NiAl (Pm-3m), randomly distributed Cl_Ni substitutional defects, concentration 6% on the nickel sublattice, 2.8 per 100 sites overall; r2SCAN on PBEsol geometries; approx. Ni share of PDOS(E_F): 89 %; approx. Al share of PDOS(E_F): 10 %; approx. Cl share of PDOS(E_F): 1 %
W (Im-3m), randomly placed Ta atoms on W sites, 25.0 per 100 lattice sites; r2SCAN on PBEsol geometries; approx. W share of PDOS(E_F): 70 %; approx. Ta share of PDOS(E_F): 30 %
Al (Fm-3m), randomly placed Re atoms on Al sites, 12.0 per 100 lattice sites; r2SCAN on PBEsol geometries; approx. Al share of PDOS(E_F): 38 %; approx. Re share of PDOS(E_F): 62 %